Simulation summary

Crystal, Case, Method, Remark, Result
reaction Mo((CH3)3CN)2(N(CH3)2)2* → Mo((CH3)3CN)2(N(CH3)2)* + N(CH3)2* on Mo(321) precovered with 1.8 (CH3)3CN per nm², 1.67 nm² cell, harmonic transition-state theory on RPBE//rev-vdW-DF2, "may be too fast, as any rise to the separated fragments isn't counted", "log10 of the reaction probability per collision from the gas (300 °C, if the layer doesn't block it) -30.9"
O2(ads) → 2 O(ads) on Ir(211) with 9.1 preadsorbed O atoms per nm², 1.09 nm² cell, harmonic transition-state theory on optB88-vdW//rev-vdW-DF2, "the same calculation in rev-vdW-DF2 missed its lab check on clean surfaces' barriers; the layer has a lower arrangement that the search missed; the layer rearranges into a higher form than its reference, and a lower one may exist; the search may have missed a lower arrangement of the layer; any barrier to entering the layer is left out", "log10 of the reaction probability per collision from the gas (300 °C, if the layer doesn't block it) 0.0"
"SiH3N(CH3)2(ads) → N(CH3)2(ads) + SiH3(ads) on Mo3Si(110) (Si termination, Si precoverage 8.9 nm⁻²)", 1.35 nm² cell, harmonic transition-state theory on RPBE//rev-vdW-DF2, "may be too fast, as any rise to the separated fragments isn't counted", log10 of the reaction probability per collision from the gas (300 °C) -9.3
splitting of chemisorbed HCl into chlorine and hydrogen adatoms on Ru(0001) pre-covered by chlorine at 6.9 atoms/nm², 1.02 nm² cell, harmonic transition-state theory on rev-vdW-DF2, this method missed its lab check on clean surfaces' barriers; any barrier to entering the layer is left out; the saddle is mainly another motion than the bond's breaking, "log10 of the reaction probability per collision from the gas (300 °C, if the layer doesn't block it) -2.2"
reaction Al(CH3CH(CH2)CH3)3* → Al(CH3CH(CH2)CH3)2* + CH3CH(CH2)CH3* on Al/Ni-terminated NiAl(110) precovered with 1.2 iPr-amd per nm², "1.64 nm² cell, iPr-amd: N,N'-diisopropylacetamidinate", harmonic transition-state theory on rev-vdW-DF2, "this method missed its lab check on clean surfaces' barriers; getting through the layer probably has a higher barrier; may be too fast, as any rise to the separated fragments isn't counted", "log10 of the reaction probability per collision from the gas (300 °C, if the layer doesn't block it) -6.7"
elementary step Co(CO)3(NO)* → Co(CO)2(NO)* + CO* on CoSi(100) (Co/Si termination) precovered with 3.4 CO per nm², 1.17 nm² cell, harmonic transition-state theory on RPBE//rev-vdW-DF2, "no saddle, as the path falls straight to the products; may be too fast, as any rise to the separated fragments isn't counted; further bonds break past the saddle", "log10 of the reaction probability per collision from the gas (300 °C, if the layer doesn't block it) -8.4"
the reaction Ni(iPr-dad)2* → Ni(CH3CH(CH3)NCHCHNC(CH3)CH3)(iPr-dad)* + H* on Ni/Si-terminated NiSi(111) precovered with 0.6 iPr-dad per nm², "1.54 nm² cell, iPr-dad: 1,4-diisopropyl-1,4-diazabutadiene", harmonic transition-state theory on rev-vdW-DF2, "this method missed its lab check on clean surfaces' barriers; any barrier to entering the layer is left out; may be too fast, as any rise to the separated fragments isn't counted", "log10 of the reaction probability per collision from the gas (300 °C, if the layer doesn't block it) -4.1"
the reaction Ti(N(CH3)2)4* → Ti(CH3NCH2)(N(CH3)2)3* + H* on Si-terminated C54-TiSi2(111) precovered with 8.8 Cl per nm², 1.82 nm² cell, harmonic transition-state theory on r2SCAN+rVV10//rev-vdW-DF2, "the same calculation in rev-vdW-DF2 missed its lab check on clean surfaces' barriers; the layer has a lower arrangement that the search missed; the surface itself rearranges; the layer rearranges into a higher form than its reference, and a lower one may exist; may include a further rebuilding of the surface; may be too fast, as any rise to the separated fragments isn't counted", "log10 of the reaction probability per collision from the gas (300 °C, if the layer doesn't block it) -14.6"
the reaction RhCl(PF3)2* → Rh(PF3)2* + Cl* on Rh(211) precovered with 4.5 Si per nm², 1.78 nm² cell, harmonic transition-state theory on rev-vdW-DF2, "this method missed its lab check on clean surfaces' barriers; the barrier may be far too high, as the path may not begin at the reactant's lowest pose; the barrier may be far too high, as the top wasn't joined to the reactant; no saddle, as the path falls straight to the products; may be too fast, as any rise to the separated fragments isn't counted", log10 of the reaction probability per collision from the gas (300 °C) 0.0
the reaction MoOCl4* → MoCl4* + O* on Si-terminated tetragonal MoSi2(112) precovered with 6.5 CH3 per nm², 1.24 nm² cell, harmonic transition-state theory on rev-vdW-DF2, "this method missed its lab check on clean surfaces' barriers; the layer has a lower arrangement that the search missed; the saddle has no imaginary mode on a rigid slab; the surface itself rearranges; the layer rearranges into a higher form than its reference, and a lower one may exist; may include a further rebuilding of the surface; any barrier to entering the layer is left out; may be too fast, as any rise to the separated fragments isn't counted", "log10 of the reaction probability per collision from the gas (300 °C, if the layer doesn't block it) -6.0"
AlH(CH3)2* dissociation to Al(CH3)2* and H* on the Al/Sc-terminated Al3Sc(111) surface at a preadsorbed Cl coverage of 8.6 nm⁻², 1.16 nm² cell, harmonic transition-state theory on RPBE//rev-vdW-DF2, "the saddle has no imaginary mode on a rigid slab; the layer rearranges into a higher form than its reference, and a lower one may exist; any barrier to entering the layer is left out", "log10 of the reaction probability per collision from the gas (300 °C, if the layer doesn't block it) -3.9"
the reaction WOF4* → WF4* + O* on Si-terminated tetragonal WSi2(112) precovered with 6.4 Cl per nm², 1.24 nm² cell, harmonic transition-state theory on RPBE//rev-vdW-DF2, "the layer has a lower arrangement that the search missed; the saddle has no imaginary mode on a rigid slab; the surface itself rearranges; may include a further rebuilding of the surface; may be too fast, as any rise to the separated fragments isn't counted", "log10 of the reaction probability per collision from the gas (300 °C, if the layer doesn't block it) -33.8"
reaction Ni(CH2CHCH2)(Cp)* → Ni(Cp)* + CH2CHCH2* on Si-terminated NiSi2(111) precovered with 5.2 I per nm², 1.15 nm² cell, harmonic transition-state theory on r2SCAN+rVV10//rev-vdW-DF2, "the same calculation in rev-vdW-DF2 missed its lab check on clean surfaces' barriers; any barrier to entering the layer is left out; may be too fast, as any rise to the separated fragments isn't counted", "log10 of the reaction probability per collision from the gas (300 °C, if the layer doesn't block it) 0.0"